Relaxed structures from a DFT study of Se on Ge's site at the 30° Shockley partial in Ge (Fd-3m)

They can include metastable forms and reference structures, such as a clean host or a free molecule. Learned potentials proposed many of the starting structures, and made any amorphous part.

The defect in the perfect supercell (Ge575Se), relaxed in r2SCAN:
576
Lattice="20.8635 -19.6703 0 20.8635 19.6703 0 0 0 16.0607" pbc="T T T"
Ge 20.866 -17.21 0
Ge 23.184 -16.392 0
Ge 16.229 -13.931 0
Ge 23.183 -13.933 0
Ge 18.547 -13.112 -0.001
Ge 25.5 -13.115 -0.001
Ge 11.592 -10.654 -0.001
Ge 18.546 -10.654 -0.001
Ge 25.499 -10.656 -0.001
Ge 13.91 -9.834 0
Ge 20.864 -9.835 -0.001
Ge 27.817 -9.837 0
Ge 13.91 -7.376 0
Ge 20.862 -7.377 -0.001
Ge 27.804 -7.38 0.003
Ge 9.274 -6.556 0
Ge 16.228 -6.557 -0.001
Ge 23.179 -6.556 -0.001
Ge 30.116 -6.549 0.022
Ge 9.274 -4.098 0
Ge 16.228 -4.099 0
Ge 23.18 -4.098 0
Ge 37.097 -4.089 0.011
Ge 4.639 -3.277 0
Ge 11.592 -3.279 0
Ge 18.546 -3.28 0
Ge 25.497 -3.276 0
Ge 32.445 -3.261 0.02
Ge 4.638 -0.819 0
Ge 11.592 -0.821 0
Ge 18.547 -0.822 0.001
Ge 25.499 -0.818 -0.001
Ge 32.454 -0.806 0.001
Ge 39.415 -0.815 0.001
Ge 0.005 0.002 0.001
Ge 6.956 -0.001 0.001
Ge 13.91 -0.002 0
Ge 20.864 0 0
Ge 27.816 0.003 0
Ge 34.775 0.003 -0.001
Ge 6.955 2.457 0
Ge 13.911 2.456 0.001
Ge 20.865 2.458 0.001
Ge 27.818 2.462 0
Ge 34.775 2.462 0
Ge 9.274 3.275 0.001
Ge 16.229 3.274 0.001
Ge 23.183 3.279 0
Ge 30.136 3.283 -0.001
Ge 37.094 3.281 -0.001
Ge 9.272 5.732 0.001
Ge 16.231 5.731 0.002
Ge 23.184 5.737 0
Ge 30.137 5.741 -0.001
Ge 11.592 6.549 0.001
Ge 18.548 6.553 0.002
Ge 25.501 6.558 0
Ge 32.455 6.558 -0.001
Ge 11.587 9.009 0.011
Ge 18.553 9.011 0.005
Ge 25.502 9.016 0.001
Ge 13.916 9.8 0.009
Ge 20.869 9.836 0.001
Ge 27.82 9.837 0
Ge 20.872 12.294 0.002
Ge 27.821 12.295 0.001
Ge 16.265 13.123 0.01
Ge 23.187 13.115 0.002
Ge 23.185 15.573 0.001
Ge 18.554 16.396 0.001
Ge 13.995 12.237 0.123
Ge 19.707 -16.39 2.008
Ge 19.705 -13.932 2.007
Ge 26.659 -13.934 2.007
Ge 15.069 -13.111 2.007
Ge 22.023 -13.113 2.008
Ge 15.069 -10.653 2.007
Ge 22.022 -10.655 2.007
Ge 28.974 -10.659 2.009
Ge 10.433 -9.834 2.007
Ge 17.387 -9.834 2.007
Ge 24.339 -9.835 2.007
Ge 10.434 -7.376 2.007
Ge 17.386 -7.376 2.007
Ge 24.332 -7.377 2.01
Ge 31.294 -7.384 2.013
Ge 12.75 -6.556 2.007
Ge 19.704 -6.557 2.007
Ge 26.647 -6.556 2.011
Ge 33.608 -6.549 2.028
Ge 5.798 -4.098 2.008
Ge 12.751 -4.098 2.007
Ge 19.705 -4.099 2.007
Ge 26.656 -4.097 2.007
Ge 33.622 -4.091 2.013
Ge 8.115 -3.279 2.008
Ge 15.069 -3.279 2.007
Ge 22.022 -3.278 2.007
Ge 28.974 -3.274 2.01
Ge 35.937 -3.27 2.016
Ge 1.165 -0.818 2.008
Ge 8.115 -0.821 2.008
Ge 15.069 -0.821 2.007
Ge 22.023 -0.819 2.007
Ge 28.976 -0.815 2.007
Ge 35.935 -0.812 2.008
Ge 3.482 0.001 2.009
Ge 10.433 -0.003 2.009
Ge 17.387 -0.002 2.008
Ge 24.34 0.001 2.007
Ge 31.292 0.011 2.01
Ge 38.254 0.004 2.009
Ge 3.48 2.459 2.008
Ge 10.433 2.454 2.009
Ge 17.388 2.456 2.009
Ge 24.342 2.46 2.007
Ge 31.294 2.469 2.009
Ge 38.252 2.462 2.007
Ge 5.797 3.278 2.008
Ge 12.75 3.274 2.009
Ge 19.705 3.277 2.009
Ge 26.659 3.281 2.008
Ge 33.614 3.282 2.007
Ge 12.752 5.731 2.01
Ge 19.708 5.735 2.009
Ge 26.66 5.739 2.008
Ge 33.615 5.74 2.007
Ge 15.073 6.541 2.015
Ge 8.114 6.553 2.009
Ge 22.024 6.557 2.008
Ge 28.978 6.559 2.007
Ge 15.079 9 2.019
Ge 22.027 9.015 2.009
Ge 28.978 9.017 2.007
Ge 10.428 9.83 2.016
Ge 17.391 9.833 2.01
Ge 24.344 9.836 2.009
Ge 17.407 12.291 2.019
Ge 24.345 12.294 2.009
Ge 19.723 13.116 2.015
Ge 26.661 13.115 2.008
Ge 19.712 15.574 2.01
Ge 22.028 16.395 2.009
Ge 20.866 -17.21 4.015
Ge 23.184 -16.391 4.015
Ge 16.228 -13.931 4.015
Ge 23.182 -13.933 4.015
Ge 18.546 -13.112 4.015
Ge 25.5 -13.114 4.015
Ge 11.592 -10.653 4.015
Ge 18.545 -10.654 4.014
Ge 25.498 -10.655 4.015
Ge 13.909 -9.834 4.015
Ge 20.863 -9.835 4.015
Ge 27.816 -9.835 4.016
Ge 13.909 -7.376 4.014
Ge 20.859 -7.377 4.017
Ge 27.814 -7.377 4.014
Ge 9.276 -6.556 4.015
Ge 16.225 -6.556 4.013
Ge 23.175 -6.556 4.017
Ge 30.132 -6.554 4.017
Ge 9.275 -4.098 4.015
Ge 16.227 -4.098 4.015
Ge 23.181 -4.098 4.015
Ge 30.136 -4.096 4.015
Ge 37.098 -4.097 4.019
Ge 4.64 -3.277 4.016
Ge 11.592 -3.279 4.016
Ge 18.545 -3.28 4.014
Ge 25.498 -3.276 4.015
Ge 32.452 -3.272 4.017
Ge 4.64 -0.819 4.016
Ge 11.593 -0.822 4.016
Ge 18.546 -0.823 4.014
Ge 25.499 -0.818 4.015
Ge 32.454 -0.814 4.014
Ge 39.413 -0.817 4.015
Ge 0.004 0.002 4.016
Ge 6.957 0 4.016
Ge 13.911 -0.002 4.015
Ge 20.863 0 4.015
Ge 27.817 0.002 4.015
Ge 34.773 0.004 4.016
Ge 6.957 2.458 4.015
Ge 13.911 2.455 4.016
Ge 20.865 2.458 4.016
Ge 27.819 2.461 4.015
Ge 34.773 2.462 4.015
Ge 9.274 3.276 4.016
Ge 16.231 3.27 4.02
Ge 23.182 3.28 4.015
Ge 30.134 3.286 4.017
Ge 37.092 3.281 4.015
Ge 9.274 5.734 4.016
Ge 16.234 5.726 4.02
Ge 23.184 5.737 4.015
Ge 30.136 5.742 4.016
Ge 11.592 6.552 4.017
Ge 18.548 6.554 4.017
Ge 25.501 6.558 4.015
Ge 32.454 6.559 4.015
Ge 11.594 9.011 4.019
Ge 18.55 9.013 4.018
Ge 25.503 9.016 4.016
Ge 13.911 9.833 4.015
Ge 20.868 9.835 4.017
Ge 27.819 9.838 4.015
Ge 13.916 12.291 4.018
Ge 20.877 12.293 4.021
Ge 27.822 12.296 4.014
Ge 16.231 13.115 4.016
Ge 23.192 13.115 4.021
Ge 23.186 15.573 4.016
Ge 18.551 16.395 4.016
Ge 19.706 -16.39 6.022
Ge 19.705 -13.932 6.022
Ge 26.659 -13.934 6.022
Ge 15.068 -13.111 6.022
Ge 22.023 -13.113 6.022
Ge 15.068 -10.654 6.022
Ge 22.021 -10.655 6.022
Ge 28.976 -10.656 6.022
Ge 10.433 -9.833 6.023
Ge 17.386 -9.834 6.022
Ge 24.339 -9.835 6.022
Ge 10.434 -7.376 6.022
Ge 17.382 -7.376 6.021
Ge 24.338 -7.377 6.021
Ge 31.295 -7.378 6.02
Ge 12.751 -6.557 6.023
Ge 19.697 -6.556 6.022
Ge 26.656 -6.555 6.021
Ge 33.612 -6.554 6.02
Ge 5.799 -4.098 6.023
Ge 12.751 -4.099 6.023
Ge 19.704 -4.098 6.022
Ge 26.657 -4.097 6.021
Ge 33.615 -4.095 6.02
Ge 8.117 -3.278 6.023
Ge 15.069 -3.279 6.023
Ge 22.021 -3.278 6.022
Ge 28.975 -3.275 6.022
Ge 35.933 -3.275 6.023
Ge 1.163 -0.819 6.023
Ge 8.117 -0.82 6.023
Ge 15.07 -0.822 6.023
Ge 22.022 -0.82 6.022
Ge 28.977 -0.817 6.022
Ge 35.934 -0.816 6.022
Ge 3.48 0.001 6.023
Ge 10.434 -0.001 6.023
Ge 17.389 -0.007 6.024
Ge 24.338 0.003 6.022
Ge 31.294 0.005 6.021
Ge 38.252 0.003 6.022
Ge 17.391 2.45 6.024
Ge 3.479 2.459 6.023
Ge 10.434 2.457 6.023
Ge 24.341 2.461 6.022
Ge 31.295 2.463 6.021
Ge 38.251 2.461 6.022
Ge 5.797 3.278 6.023
Ge 12.752 3.275 6.024
Ge 19.706 3.277 6.024
Ge 26.658 3.281 6.022
Ge 33.613 3.282 6.022
Ge 12.753 5.733 6.023
Ge 19.709 5.735 6.024
Ge 26.66 5.739 6.022
Ge 33.614 5.74 6.022
Ge 8.114 6.555 6.023
Ge 15.071 6.553 6.023
Ge 22.026 6.556 6.024
Ge 28.976 6.564 6.022
Ge 15.071 9.013 6.024
Ge 22.027 9.014 6.024
Ge 28.978 9.02 6.022
Ge 10.43 9.834 6.023
Ge 17.389 9.835 6.024
Ge 24.344 9.836 6.024
Ge 17.391 12.294 6.025
Ge 24.353 12.294 6.024
Ge 19.71 13.114 6.024
Ge 26.668 13.115 6.024
Ge 19.71 15.573 6.023
Ge 22.027 16.393 6.024
Ge 20.865 -17.21 8.03
Ge 23.183 -16.392 8.03
Ge 16.228 -13.931 8.029
Ge 23.182 -13.934 8.03
Ge 18.545 -13.112 8.029
Ge 25.5 -13.114 8.03
Ge 11.592 -10.653 8.03
Ge 18.545 -10.654 8.029
Ge 25.498 -10.656 8.029
Ge 13.91 -9.834 8.03
Ge 20.862 -9.835 8.029
Ge 27.815 -9.835 8.028
Ge 13.91 -7.376 8.031
Ge 20.857 -7.377 8.026
Ge 27.813 -7.377 8.027
Ge 9.277 -6.556 8.032
Ge 16.227 -6.557 8.03
Ge 23.172 -6.556 8.025
Ge 30.131 -6.555 8.024
Ge 9.275 -4.098 8.031
Ge 16.228 -4.099 8.03
Ge 23.18 -4.098 8.029
Ge 30.136 -4.096 8.028
Ge 37.095 -4.097 8.028
Ge 4.64 -3.277 8.03
Ge 11.593 -3.279 8.031
Ge 18.546 -3.281 8.031
Ge 25.497 -3.275 8.028
Ge 32.452 -3.271 8.024
Ge 4.64 -0.819 8.03
Ge 11.593 -0.822 8.031
Ge 18.548 -0.824 8.031
Ge 25.498 -0.817 8.027
Ge 32.454 -0.813 8.027
Ge 39.412 -0.818 8.03
Ge 0.003 0.002 8.03
Ge 6.957 0 8.03
Ge 13.911 -0.002 8.03
Ge 20.864 0 8.03
Ge 27.815 0.003 8.028
Ge 34.772 0.005 8.028
Ge 6.956 2.458 8.03
Ge 13.912 2.456 8.031
Ge 20.866 2.458 8.03
Ge 27.818 2.462 8.029
Ge 34.773 2.463 8.029
Ge 9.274 3.276 8.03
Ge 16.231 3.272 8.028
Ge 23.183 3.279 8.03
Ge 30.133 3.287 8.026
Ge 37.091 3.281 8.029
Ge 9.274 5.735 8.03
Ge 16.232 5.729 8.027
Ge 23.185 5.737 8.031
Ge 30.136 5.744 8.027
Ge 11.592 6.553 8.03
Ge 18.547 6.555 8.031
Ge 25.502 6.558 8.031
Ge 32.455 6.56 8.03
Ge 11.593 9.012 8.028
Ge 18.549 9.015 8.031
Ge 25.503 9.016 8.031
Ge 13.91 9.835 8.033
Ge 20.867 9.836 8.03
Ge 27.82 9.837 8.031
Ge 13.912 12.293 8.026
Ge 20.874 12.294 8.027
Ge 27.824 12.295 8.032
Ge 16.229 13.115 8.033
Ge 23.19 13.114 8.028
Ge 23.186 15.573 8.031
Ge 18.55 16.395 8.03
Ge 19.706 -16.39 10.038
Ge 19.705 -13.932 10.037
Ge 26.658 -13.935 10.037
Ge 15.069 -13.111 10.037
Ge 22.022 -13.113 10.037
Ge 15.069 -10.653 10.037
Ge 22.021 -10.655 10.037
Ge 28.972 -10.658 10.036
Ge 10.433 -9.834 10.038
Ge 17.387 -9.834 10.037
Ge 24.338 -9.835 10.036
Ge 10.435 -7.376 10.039
Ge 17.387 -7.376 10.037
Ge 24.329 -7.377 10.03
Ge 31.289 -7.384 10.031
Ge 12.752 -6.556 10.039
Ge 19.704 -6.558 10.038
Ge 26.642 -6.554 10.027
Ge 33.6 -6.544 10.017
Ge 5.798 -4.098 10.038
Ge 12.752 -4.099 10.038
Ge 19.705 -4.1 10.038
Ge 26.655 -4.096 10.035
Ge 33.619 -4.086 10.031
Ge 8.115 -3.279 10.038
Ge 15.069 -3.279 10.038
Ge 22.022 -3.278 10.037
Ge 28.973 -3.273 10.032
Ge 35.937 -3.269 10.033
Ge 1.163 -0.817 10.038
Ge 8.115 -0.821 10.038
Ge 15.07 -0.821 10.038
Ge 22.024 -0.82 10.037
Ge 28.975 -0.814 10.035
Ge 35.934 -0.811 10.035
Ge 3.481 0.001 10.038
Ge 10.433 -0.003 10.038
Ge 17.388 -0.002 10.038
Ge 24.34 0.001 10.037
Ge 31.289 0.015 10.028
Ge 38.254 0.004 10.037
Ge 3.479 2.459 10.038
Ge 10.432 2.455 10.038
Ge 17.388 2.456 10.038
Ge 24.342 2.459 10.037
Ge 31.294 2.47 10.031
Ge 38.252 2.462 10.037
Ge 5.796 3.278 10.038
Ge 12.75 3.274 10.039
Ge 19.706 3.277 10.038
Ge 26.659 3.28 10.037
Ge 33.614 3.283 10.036
Ge 12.752 5.731 10.036
Ge 19.707 5.735 10.038
Ge 26.661 5.739 10.038
Ge 33.615 5.74 10.037
Ge 15.072 6.543 10.036
Ge 8.113 6.553 10.037
Ge 22.025 6.557 10.038
Ge 28.979 6.559 10.038
Ge 15.074 9.005 10.033
Ge 22.026 9.015 10.037
Ge 28.979 9.017 10.038
Ge 10.427 9.829 10.032
Ge 17.388 9.835 10.04
Ge 24.344 9.836 10.038
Ge 17.4 12.293 10.033
Ge 24.344 12.294 10.039
Ge 19.72 13.116 10.035
Ge 26.662 13.114 10.038
Ge 19.711 15.575 10.036
Ge 22.027 16.395 10.038
Ge 13.995 12.237 11.908
Ge 20.865 -17.209 12.045
Ge 23.183 -16.391 12.045
Ge 16.229 -13.93 12.044
Ge 23.181 -13.933 12.045
Ge 18.547 -13.111 12.045
Ge 25.499 -13.115 12.045
Ge 11.593 -10.654 12.045
Ge 18.546 -10.654 12.045
Ge 25.497 -10.656 12.044
Ge 13.91 -9.834 12.045
Ge 20.864 -9.835 12.045
Ge 27.815 -9.837 12.043
Ge 13.911 -7.377 12.046
Ge 20.863 -7.377 12.045
Ge 27.797 -7.379 12.035
Ge 9.275 -6.556 12.045
Ge 16.228 -6.557 12.045
Ge 23.18 -6.557 12.043
Ge 30.108 -6.547 12.017
Ge 9.275 -4.098 12.046
Ge 16.229 -4.099 12.045
Ge 23.181 -4.098 12.044
Ge 30.126 -4.088 12.047
Ge 37.097 -4.087 12.039
Ge 4.639 -3.278 12.046
Ge 11.592 -3.279 12.046
Ge 18.546 -3.279 12.045
Ge 25.497 -3.276 12.043
Ge 32.44 -3.255 12.021
Ge 4.638 -0.82 12.046
Ge 11.592 -0.821 12.046
Ge 18.547 -0.822 12.045
Ge 25.5 -0.818 12.044
Ge 32.452 -0.799 12.037
Ge 39.414 -0.814 12.044
Ge 0.004 0.003 12.045
Ge 6.956 -0.001 12.046
Ge 13.911 -0.002 12.046
Ge 20.864 -0.001 12.045
Ge 27.816 0.004 12.043
Ge 34.774 0.005 12.044
Ge 6.954 2.457 12.045
Ge 13.911 2.457 12.046
Ge 20.865 2.458 12.046
Ge 27.819 2.462 12.044
Ge 34.775 2.464 12.044
Ge 9.273 3.275 12.046
Ge 16.23 3.274 12.047
Ge 23.183 3.279 12.045
Ge 30.137 3.282 12.044
Ge 37.094 3.282 12.045
Ge 9.271 5.731 12.045
Ge 16.232 5.731 12.045
Ge 23.184 5.737 12.045
Ge 30.137 5.74 12.045
Ge 11.591 6.548 12.045
Ge 18.548 6.553 12.046
Ge 25.501 6.558 12.046
Ge 32.456 6.558 12.045
Ge 11.585 9.008 12.038
Ge 18.551 9.012 12.044
Ge 25.502 9.016 12.046
Ge 13.912 9.803 12.046
Ge 20.869 9.835 12.046
Ge 27.82 9.837 12.045
Ge 20.872 12.293 12.045
Ge 27.821 12.295 12.046
Ge 16.261 13.126 12.047
Ge 23.187 13.114 12.047
Ge 23.184 15.572 12.046
Ge 18.554 16.398 12.045
Ge 31.134 -7.437 14.045
Se 33.614 -6.559 14.046
Ge 33.621 -3.936 14.045
Ge 19.711 -16.384 14.053
Ge 19.709 -13.927 14.052
Ge 26.652 -13.944 14.052
Ge 15.07 -13.112 14.053
Ge 22.026 -13.11 14.053
Ge 15.069 -10.654 14.053
Ge 22.025 -10.653 14.053
Ge 28.962 -10.672 14.051
Ge 10.433 -9.834 14.053
Ge 17.387 -9.835 14.053
Ge 24.342 -9.833 14.053
Ge 10.433 -7.376 14.053
Ge 17.387 -7.377 14.052
Ge 24.34 -7.375 14.052
Ge 12.751 -6.557 14.053
Ge 19.704 -6.557 14.052
Ge 26.658 -6.555 14.051
Ge 5.798 -4.098 14.054
Ge 12.751 -4.099 14.053
Ge 19.705 -4.099 14.053
Ge 26.654 -4.097 14.052
Ge 8.116 -3.278 14.053
Ge 15.069 -3.279 14.053
Ge 22.022 -3.278 14.052
Ge 28.968 -3.269 14.054
Ge 35.963 -3.256 14.055
Ge 1.16 -0.821 14.053
Ge 8.115 -0.82 14.053
Ge 15.07 -0.821 14.053
Ge 22.023 -0.82 14.052
Ge 28.976 -0.812 14.052
Ge 35.943 -0.8 14.051
Ge 3.477 -0.003 14.054
Ge 10.433 -0.001 14.054
Ge 17.388 -0.003 14.054
Ge 24.34 0.001 14.052
Ge 31.295 0.004 14.051
Ge 38.263 0.014 14.054
Ge 3.475 2.454 14.053
Ge 10.432 2.457 14.054
Ge 17.389 2.455 14.055
Ge 24.341 2.46 14.053
Ge 31.296 2.463 14.052
Ge 38.258 2.47 14.052
Ge 5.792 3.27 14.054
Ge 12.751 3.275 14.054
Ge 19.706 3.277 14.054
Ge 26.659 3.28 14.053
Ge 33.615 3.281 14.053
Ge 12.752 5.733 14.053
Ge 19.708 5.735 14.054
Ge 26.66 5.739 14.053
Ge 33.615 5.739 14.053
Ge 8.105 6.54 14.054
Ge 15.071 6.547 14.054
Ge 22.025 6.557 14.054
Ge 28.977 6.56 14.052
Ge 15.081 9.006 14.057
Ge 22.026 9.015 14.054
Ge 28.978 9.018 14.053
Ge 10.421 9.797 14.055
Ge 17.396 9.829 14.056
Ge 24.344 9.836 14.054
Ge 17.399 12.286 14.057
Ge 24.346 12.294 14.055
Ge 19.715 13.114 14.055
Ge 26.663 13.114 14.054
Ge 19.708 15.572 14.053
Ge 22.026 16.392 14.054
Ge 30.13 -4.09 16.058
